Calculated properties

Ag8Fe [I4/mmm]
functional: DFT (PBEsol)
remark: not the ground state; without LO-TO splitting
highest phonon wavenumber at q = 0 (without LO–TO splitting): 174 cm^-1

UBC [Cmcm], +2.4% biaxial strain in the (001) plane, other dimensions held
functional: PET-OMat-S (machine-learned potential)
remark: without LO-TO splitting
highest phonon wavenumber at q = 0 (without LO–TO splitting): 898 cm^-1

Nb2BaNa2O7 [I4/mmm, No. 139]
functional: MACE-MPA-0 (machine-learned potential)
remark: without LO-TO splitting
highest phonon wavenumber at q = 0 (without LO–TO splitting): 813 cm^-1

C2N2Se [Cmce, No. 64], at a pressure of 6 GPa
functional: rVV10
remark: without LO-TO splitting
highest phonon wavenumber at q = 0 (without LO–TO splitting): 2213 cm^-1